Simulation summary

ordered AlAs0.2Sb0.8 [R3m], +3% uniaxial strain along [1-100], other dimensions held by DFT (PBEsol) -> strain-induced change in total energy 7.647 meV per atom, uniaxial stress (+ tensile, − compressive) 2.872 GPa
CdI2-type nickel dioxide, +4.5% shear strain between [11-20] and [0001] by MACE-MPA-0+D3(BJ) (machine-learned potential) (remark: doubtful: it relaxed to a cell whose proportions differ from the given one's by over 8%) -> strain-induced change in total energy 3.206 meV per atom, shear component of the stress tensor 1.686 GPa